Formula  Space group  Case  Functional  Elastic Debye temperature [K]  lab value
AlGeO3  P-31m  -  DFT-PBEsol  601.4  -
δ′-NNb  P6_3/mmc  at 5 GPa  DFT-r2SCAN  773.9  NNb (phase not stated) at ambient pressure: Debye temperature 309 K
Ba3O2S  P-3m1  -  DFT-PBEsol  270.6  -
Cu5Mg  Cmmm  -  DFT-PBEsol  364.9  -
AgSn4  Ccce  -  SevenNet-0 (machine-learned potential)  104.2  -
ordered Mg0.5Zn0.5Y  Fm-3m  -  DFT-PBEsol  273.2  -
Ge2O12Y5  C2/m  -  DFT-PBEsol  522.4  -
Ag2Ga2S3Te  C2  -  revPBE0  231.9  -